When p-toluidine adsorbed on amorphous HfO2 with 6.7 OH/nm² (supercell area of 1.19 nm²) is calculated with transition-state theory on r2SCAN+rVV10 (remark: not checked against measurements; one patch of a glass that a learned potential made), the Ea(molecular desorption, 250 °C) in the Arrhenius rate law is 1.42 eV, the log10(A_des / s⁻¹) for molecular desorption at 250 °C is 18.8, the log10 of the molecular desorption rate constant in s⁻¹ at 150 °C is 1.9, the log10 of the molecular desorption rate constant in s⁻¹ at 250 °C is 5.1, the log10 of the molecular desorption rate constant in s⁻¹ at 350 °C is 7.3 and the log10 of the molecular desorption rate constant in s⁻¹ at 450 °C is 8.9. When heavily doped GaAs (F-43m) with 3.12% substitution of As by Se ([Se] = 6.9×10²⁰ cm⁻³) (periodic charge-neutral doping, pristine r2SCAN lattice constants, SOC not included) is calculated with DFT (r2SCAN) (remark: the same calculation in HSE06 missed its lab check), the calculated carrier-induced bandgap shift at matched electron density (undoped host, uniform neutralising background) is -0.004 eV.